Calculated properties

HSE06 predicts that Cs4Mg2Pb2As3P (Fmm2) has a density of states within about 0.4 eV of the Fermi energy of 0.179 states/eV per atom.

GFN1-xTB (tight binding) predicts that TaNbPt2S6Se2 (Cm) (remark: doubtful: it relaxed to a cell whose proportions differ from the given one's by over 8%) has a density of states within about 0.4 eV of the Fermi energy of 0.513 states/eV per atom and a maximum phonon frequency at Γ (simulation cell) of 368.6 cm^-1.

PBEsol+D3(BJ)-ATM predicts that Hf3SnSe8 (P2) has a density of states within about 0.4 eV of the Fermi energy of 0.225 states/eV per atom.

PBEsol predicts that MnPtO4 (I4_1md, tetragonal) has a density of states within about 0.4 eV of the Fermi energy of 0.361 states/eV per atom and a largest on-site spin moment of 2.248 μB.

rev-vdW-DF2 gives HfNbWAl9 (Fmm2, orthorhombic) a density of states within about 0.4 eV of the Fermi energy of 0.230 states/eV per atom.

LDA (VWN) gives Nb2IrPt5 (I4/mmm) a density of states within about 0.4 eV of the Fermi energy of 0.943 states/eV per atom.

PBEsol predicts that Na2Pd3 (C2/m, monoclinic) has a density of states within about 0.4 eV of the Fermi energy of 0.733 states/eV per atom.

r2SCAN gives Mo2WRuCN (C2, monoclinic) a density of states within about 0.4 eV of the Fermi energy of 0.631 states/eV per atom, a maximum phonon frequency at Γ (simulation cell) of 767.7 cm^-1 and an enthalpy of mixing ΔH_mix from the Imm2 end members Mo3RuCN and W3RuCN of 20.54 meV per atom.

HISS predicts that AgPdSn (Pmc2_1, orthorhombic) (on the lattice of AgInSn) (remark: doubtful: a control may not isolate what it is meant to, or may not be quite as described) has a density of states within about 0.4 eV of the Fermi energy of 0.346 states/eV per atom.

WC gives Pd8CuAu (Cmmm, orthorhombic) a density of states within about 0.4 eV of the Fermi energy of 1.441 states/eV per atom.

HSE06 predicts that IrRhPt4Al4 (C2/m, monoclinic) has a density of states within about 0.4 eV of the Fermi energy of 0.187 states/eV per atom, a maximum phonon frequency at Γ (simulation cell) of 407.5 cm^-1 and an enthalpy of mixing ΔH_mix from the P-3m1 end members RhPt2Al2 and IrPt2Al2 of 0.253 meV per atom.

LDA gives TiCrSe2 (P-31m, trigonal) (remark: doubtful) a density of states within about 0.4 eV of the Fermi energy of 0.858 states/eV per atom, a spin polarisation in the vicinity of the Fermi level of -0.79 % and a largest on-site spin moment of 2.735 μB.

PBEsol predicts that Ca6Mg2Cu3Ag (I4mm, tetragonal) has a density of states within about 0.4 eV of the Fermi energy of 0.727 states/eV per atom, a GH of 17.20 GPa, an aggregate Young's modulus Y (VRH) of 44.23 GPa, a maximum phonon frequency at Γ (simulation cell) of 207.7 cm^-1, an enthalpy of mixing ΔH_mix from the P4/mmm end members Ca3MgAg2 and Ca3MgCu2 of 4.282 meV per atom and a VRH Poisson's ratio of 0.286.

mTASK predicts that Zr3V3C5N (P4/mmm) has a density of states within about 0.4 eV of the Fermi energy of 0.401 states/eV per atom and a largest on-site spin moment of 1.845 μB.

PBEsol predicts that Ta4V4Al3Sn (P2/m, monoclinic) has a density of states within about 0.4 eV of the Fermi energy of 0.831 states/eV per atom, a GH of 99.95 GPa, an aggregate Young's modulus Y (VRH) of 253.5 GPa, a maximum phonon frequency at Γ (simulation cell) of 510.2 cm^-1, an enthalpy of mixing ΔH_mix from the Imma end members TaVSn and TaVAl of -11.89 meV per atom and a VRH Poisson's ratio of 0.268.

LDA predicts that NbS2 (niobium(IV) sulfide) (R-3m, rhombohedral) has a density of states within about 0.4 eV of the Fermi energy of 0.522 states/eV per atom.

LDA gives PdTeSe (P2_1/c, monoclinic) (+1.6% uniaxial strain along [010]) (remark: doubtful: this method may have relaxed the cell to another structure than the given one) a density of states within about 0.4 eV of the Fermi energy of 0.547 states/eV per atom, a strain energy of 1.512 meV per atom and a σ_uniaxial (tensile > 0) of 1.425 GPa.

HSE06 predicts that Zr2Si (I4/mcm) has a density of states within about 0.4 eV of the Fermi energy of 0.354 states/eV per atom.

r2SCAN+D3(BJ)-ATM predicts that VRhIn (P4/nmm, tetragonal) (remark: doubtful) has a density of states within about 0.4 eV of the Fermi energy of 0.704 states/eV per atom.

HSE12s predicts that BaCaSb (P4/nmm, tetragonal) (remark: doubtful: the average over energy may be far from the value at the Fermi level itself, and can even change the other way) has a density of states within about 0.4 eV of the Fermi energy of 1.084 states/eV per atom.

LDA (VWN) gives NbVAl (Imma, orthorhombic) a density of states within about 0.4 eV of the Fermi energy of 0.917 states/eV per atom.

r2SCAN+D3(BJ) predicts that Hf3TaS6Te2 (C2/m, monoclinic) has a density of states within about 0.4 eV of the Fermi energy of 0.349 states/eV per atom and a maximum phonon frequency at Γ (simulation cell) of 325.4 cm^-1.

r2SCAN+D3(BJ)-ATM+SOC predicts that pyrite-type SiP2 (Pa-3) has a density of states within about 0.4 eV of the Fermi energy of 0.103 states/eV per atom.

Experimentally, unstrained MnPd (CuAuI type, P4/mmm) has an ordered moment of 4.4 μB (for Mn, 298 K, neutron diffraction). HSE06 predicts that L10 MnPd (P4/mmm) (-0.75% uniaxial strain along [110]) has a density of states within about 0.4 eV of the Fermi energy of 0.318 states/eV per atom, a maximum phonon frequency at Γ (simulation cell) of 208.8 cm^-1, a largest on-site spin moment of 4.521 μB, a strain energy of 0.395 meV per atom and a σ_uniaxial (tensile > 0) of -1.164 GPa.